DFT results

Crystal, Case, Functional, Remark, Bader charge of O (ground state) [e], "Bader charge of O (with the core hole, counting its charge) [e]", Adsorbate's gain of Bader electrons with the core hole (which overstates the charge transfer)
"SiO2 (amorphous, 4.1 surface OH per nm²)", "O atom (in C4H11OSi; bonded to C and Si; accepting an H bond from O) of the adsorbed product of the step O-H* + SiMe3(OEt) → O-SiMe2(OEt)* + CH4, 0.69 nm⁻² coverage", r2SCAN on r2SCAN+rVV10 geometries, "one small patch, and a learned potential made the glass; the surface is metastable, as it has a lower form; the product may have lower forms", -1.39, -0.80, 0.11